Calculated properties

Compound, System, Method, Remark, Result
GaN (P63mc) with Te on 6.25% of the N sites (2.7×10²¹ cm⁻³), "periodic array of neutral dopants, at the undoped r2SCAN lattice, no spin-orbit coupling", LAK on r²SCAN geometries, not checked against measurements; its carriers are neither clearly free nor bound; the valence band edge is ill-defined, ΔE on doping of the lowest split VBM level -0.291 eV; spectral weight of the lowest VBM-derived level 65 %; dopant-induced energy shift of the second-lowest-lying state split from the valence-band edge 1.165 eV; spectral weight carried by the second-lowest component of the split valence band maximum 25 %
β-Ga₂O₃ (space group C2/m) doped with 1.6×10²¹ cm⁻³ Ge (4.17% substitution on the Ga sublattice), "periodic array of neutral dopants, site beside 4 O, at the undoped r2SCAN lattice, site symmetry m, no spin-orbit coupling", TASK on r²SCAN geometries, "not checked against measurements; another form is close in energy, and other methods may prefer it", ΔE on doping of the lowest split VBM level -0.080 eV; spectral weight of the lowest VBM-derived level 17 %; dopant-induced energy shift of the second-lowest-lying state split from the valence-band edge -0.036 eV; spectral weight carried by the second-lowest component of the split valence band maximum 75 %
3C polytype of SiC (F-43m) with indium substituting for 6.25% of the silicon at a dopant density of 3.0×10²¹ cm⁻³, "periodic array of neutral dopants, at the undoped r2SCAN lattice, no spin-orbit coupling", LAK on r²SCAN geometries, not checked against measurements; its carriers are neither clearly free nor bound; the valence band edge is ill-defined, ΔE on doping of the lowest split VBM level -0.611 eV; spectral weight of the lowest VBM-derived level 27 %; dopant-induced energy shift of the second-lowest-lying state split from the valence-band edge 0.298 eV; spectral weight carried by the second-lowest component of the split valence band maximum 66 %
GaN (P63mc) with Ge on 6.25% of the N sites (2.7×10²¹ cm⁻³), "periodic array of neutral dopants, at the undoped r2SCAN lattice, no spin-orbit coupling", LAK on r²SCAN geometries, not checked against measurements; the valence band edge is ill-defined, "ΔE on doping, lowest split VBM level (majority spin) -0.153 eV; share of the majority-spin VBM spectral weight carried by the lowest split level 65 %; shift of the second-lowest majority-spin VBM-derived level upon doping 1.934 eV; majority-spin spectral weight of the second-lowest level of the split valence band edge 19 %"
Si (Fd-3m) with Tl on 3.12% of the Si sites (1.5×10²¹ cm⁻³), "periodic array of neutral dopants, at the undoped r2SCAN lattice, no spin-orbit coupling", LAK on r²SCAN geometries, not checked against measurements, ΔE on doping of the lowest split VBM level -0.764 eV; spectral weight of the lowest VBM-derived level 22 %; dopant-induced energy shift of the second-lowest-lying state split from the valence-band edge 0.407 eV; spectral weight carried by the second-lowest component of the split valence band maximum 74 %
3C polytype of SiC (F-43m) with tellurium substituting for 3.7% of the carbon at a dopant density of 1.8×10²¹ cm⁻³, "periodic array of neutral dopants, at the undoped r2SCAN lattice, no spin-orbit coupling", HSE06 on r²SCAN geometries, not checked against measurements, ΔE on doping of the lowest split VBM level -0.472 eV; spectral weight of the lowest VBM-derived level 29 %; dopant-induced energy shift of the second-lowest-lying state split from the valence-band edge 0.223 eV; spectral weight carried by the second-lowest component of the split valence band maximum 67 %
InGaZnO4 (R3m) with B on 25% of the Ga sites (3.1×10²¹ cm⁻³), "crystal with Ga and Zn in separate layers, periodic array of neutral dopants, at the undoped r2SCAN lattice, site symmetry 3m, no spin-orbit coupling", r2SCAN, not checked against measurements; the valence band edge is ill-defined, ΔE on doping of the lowest split VBM level -0.251 eV; spectral weight of the lowest VBM-derived level 20 %; dopant-induced energy shift of the second-lowest-lying state split from the valence-band edge 0.262 eV; spectral weight carried by the second-lowest component of the split valence band maximum 45 %
"In₂O₃ (cubic, Ia-3) with 6.25% Ge occupancy of the In sublattice (1.9×10²¹ cm⁻³)", "periodic array of neutral dopants, site beside 6 O, at the undoped r2SCAN lattice, site symmetry -3, no spin-orbit coupling", TASK on r²SCAN geometries, "not checked against measurements; another form is close in energy, and other methods may prefer it", ΔE on doping of the lowest split VBM level -0.080 eV; spectral weight of the lowest VBM-derived level 14 %; dopant-induced energy shift of the second-lowest-lying state split from the valence-band edge -0.020 eV; spectral weight carried by the second-lowest component of the split valence band maximum 71 %
"In₂O₃ (cubic, Ia-3) with 6.25% Al occupancy of the In sublattice (1.9×10²¹ cm⁻³)", "periodic array of neutral dopants, site beside 6 O, at the undoped r2SCAN lattice, site symmetry -3, no spin-orbit coupling", TASK on r²SCAN geometries, "not checked against measurements; another form is close in energy, and other methods may prefer it", ΔE on doping of the lowest split VBM level -0.270 eV; spectral weight of the lowest VBM-derived level 7 %; dopant-induced energy shift of the second-lowest-lying state split from the valence-band edge -0.056 eV; spectral weight carried by the second-lowest component of the split valence band maximum 9 %; shift on doping of the third-lowest level into which the valence band edge splits 0.083 eV; spectral weight of the third-lowest level into which the valence band edge splits 73 %
"W-doped InGaZnO₄ (R3m, 25% of Zn sites substituted, 3.1×10²¹ cm⁻³)", "crystal with Ga and Zn in separate layers, periodic array of neutral dopants, at the undoped r2SCAN lattice, site symmetry m, no spin-orbit coupling", HSE06 on r²SCAN geometries, "not checked against measurements; another form is close in energy, and other methods may prefer it; the valence band edge is ill-defined", "ΔE on doping, lowest split VBM level (majority spin) -1.104 eV; share of the majority-spin VBM spectral weight carried by the lowest split level 9 %; shift of the second-lowest majority-spin VBM-derived level upon doping -0.979 eV; majority-spin spectral weight of the second-lowest level of the split valence band edge 13 %; shift on doping of the third-lowest level into which the valence band edge splits (majority spin) -0.804 eV; spectral weight of the third-lowest level into which the valence band edge splits (majority spin) 8 %"
sulfur-doped SnO₂ (space group P42/mnm) with 2.08% of the oxygen substituted (1.1×10²¹ dopant atoms/cm³), "periodic array of neutral dopants, at the undoped r2SCAN lattice, site symmetry m, no spin-orbit coupling", r2SCAN, "not checked against measurements; another form is close in energy, and other methods may prefer it; the valence band edge is ill-defined", ΔE on doping of the lowest split VBM level -0.111 eV; spectral weight of the lowest VBM-derived level 74 %; dopant-induced energy shift of the second-lowest-lying state split from the valence-band edge 0.342 eV; spectral weight carried by the second-lowest component of the split valence band maximum 19 %
"Tl-doped SiGe (F-43m, 3.7×10²⁰ cm⁻³, 1.56% of Ge sites substituted)", "ordered alloy, periodic array of neutral dopants, at the undoped r2SCAN lattice, no spin-orbit coupling", TASK on r²SCAN geometries, not checked against measurements, ΔE on doping of the lowest split VBM level -0.501 eV; spectral weight of the lowest VBM-derived level 14 %; dopant-induced energy shift of the second-lowest-lying state split from the valence-band edge 0.144 eV; spectral weight carried by the second-lowest component of the split valence band maximum 85 %
"N-doped Si (Fd-3m, 3.12 at.% substitutional N, 1.5×10²¹ cm⁻³)", "periodic array of neutral dopants, at the undoped r2SCAN lattice, site symmetry 3m, no spin-orbit coupling", TASK on r²SCAN geometries, "not checked against measurements; another form is close in energy, and other methods may prefer it", energy shift on doping of the lowest component of the split valence band maximum in the minority-spin channel -0.127 eV; VBM spectral weight in the lowest of its split levels (minority spin) 56 %; energy of the second-lowest minority-spin VBM-derived level relative to the undoped VBM -0.004 eV; minority-spin spectral weight of the second-lowest level of the split valence band edge 24 %
"3.0×10²¹ cm⁻³ Sn-doped SiC (polytype 4H, P63mc, Si-site dopant fraction 6.25%)", "periodic array of neutral dopants, site beside 4 C (hexagonal), at the undoped r2SCAN lattice, site symmetry 3m, no spin-orbit coupling", TASK on r²SCAN geometries, "not checked against measurements; another form is close in energy, and other methods may prefer it", ΔE on doping of the lowest split VBM level -0.456 eV; spectral weight of the lowest VBM-derived level 20 %; dopant-induced energy shift of the second-lowest-lying state split from the valence-band edge 0.146 eV; spectral weight carried by the second-lowest component of the split valence band maximum 74 %
"Ge:Tl (Fd-3m, [Tl] = 6.8×10²⁰ cm⁻³, 1.56% of Ge sites)", "periodic array of neutral dopants, at the undoped r2SCAN lattice, no spin-orbit coupling, conduction band edge taken at L", r2SCAN, not checked against measurements, ΔE on doping of the lowest split VBM level -0.867 eV; spectral weight of the lowest VBM-derived level 8 %; dopant-induced energy shift of the second-lowest-lying state split from the valence-band edge 0.159 eV; spectral weight carried by the second-lowest component of the split valence band maximum 91 %
"Si-doped InP (F-43m, 3.1×10²⁰ cm⁻³, 1.56% of P sites substituted)", "periodic array of neutral dopants, at the undoped r2SCAN+rVV10 lattice, no spin-orbit coupling", TASK on r²SCAN geometries, not checked against measurements, ΔE on doping of the lowest split VBM level -0.293 eV; spectral weight of the lowest VBM-derived level 17 %; dopant-induced energy shift of the second-lowest-lying state split from the valence-band edge 0.114 eV; spectral weight carried by the second-lowest component of the split valence band maximum 82 %